single-layer In₂S₃ with an α-In₂Se₃-type structure (-1% in-plane biaxial strain, coherent polarization reversal, lattice parameters held fixed) was studied in DFT (PBEsol) (remark: not checked against measurements), where its switching barrier equals 22.20 meV per 5-atom cell.